DFT results

IrRhNi$_2$ (I$\bar{4}$m2), Pt incorporated on the Ir sublattice, on 1 of 9 sublattice sites by DFT (r2SCAN) → lattice parameter a 3.625 angstrom, unit-cell edge length c 7.474 angstrom, average of the 12 shortest interatomic distances from the doping site 2.610 angstrom, ΔV$_{atom}$/V$_{atom}$ 0.282 %
Pd2AgSn (P4/mmm), Au substituting for Pd (next to 8 Pd and 4 Sn), 1 in 16 by DFT (r2SCAN) → lattice parameter a 3.998 angstrom, unit-cell edge length c 8.505 angstrom, average of the 12 shortest interatomic distances from the doping site 2.868 angstrom, ΔV$_{atom}$/V$_{atom}$ 0.646 %
ZrPd$_4$Al$_3$ (R$\bar{3}$m) by DFT (PBEsol) → lattice parameter a 4.308 angstrom, unit-cell edge length c 22.89 angstrom, crystallographic density D$_x$ 8.095 g/cm^3, mean nearest-neighbor separation 2.576 angstrom, min. internuclear distance 2.470 angstrom
Fr2Na3I5 (C2/m), Mg substituting for Na (6-fold site), 1 in 9 by DFT (r2SCAN) → lattice parameter a 17.42 angstrom, lattice parameter b 5.057 angstrom, unit-cell edge length c 12.46 angstrom, average of the 6 shortest interatomic distances from the doping site 3.396 angstrom, ΔV$_{atom}$/V$_{atom}$ 0.584 %
CsCl-type cobalt monosilicide (Pm$\bar{3}$m), Li incorporated on the Si sublattice, on 1 of 16 sublattice sites by DFT (r2SCAN) → lattice parameter a 2.752 angstrom, average of the 8 shortest interatomic distances from the doping site 2.447 angstrom, ΔV$_{atom}$/V$_{atom}$ -1.152 %
Hf4TaSe10 (P-3m1) by r2SCAN+D3(BJ) → lattice parameter a 3.700 angstrom, unit-cell edge length c 31.05 angstrom
Ba$_6$HfO$_8$ (Fm$\bar{3}$m) by DFT (r2SCAN) → lattice parameter a 10.75 angstrom
Mg$_4$YCu$_2$ (R$\bar{3}$m) by DFT (r2SCAN) → lattice parameter a 4.832 angstrom, unit-cell edge length c 20.47 angstrom, crystallographic density D$_x$ 3.769 g/cm^3, mean nearest-neighbor separation 2.671 angstrom, min. internuclear distance 2.605 angstrom
indium sulfide (In$_2$S$_3$), two-dimensional crystal by DFT (r2SCAN) → lattice parameter a 3.943 angstrom, lattice parameter b 6.418 angstrom, vertical distance between the top and bottom atoms 7.109 angstrom
MgYAu$_2$ (Fm$\bar{3}$m) by DFT (r2SCAN) → lattice parameter a 6.895 angstrom
filled skutterudite Co$_4$SnSb$_{12}$ by DFT (r2SCAN) → lattice parameter a 9.138 angstrom
Rh$_{12}$Sn$_{12}$SbS$_{11}$ (P1) by DFT (r2SCAN) → lattice parameter a 8.842 angstrom, lattice parameter b 8.881 angstrom, unit-cell edge length c 9.404 angstrom